formula	space group	case	theory	result
Cu4CdP10	R3m	-	r2SCAN	shear modulus 39 GPa; E-modulus 91 GPa
monoclinic PdIr7Co24Sc16	C2/m	(110) face	r2SCAN	surface energy per unit area 2.2 J/m²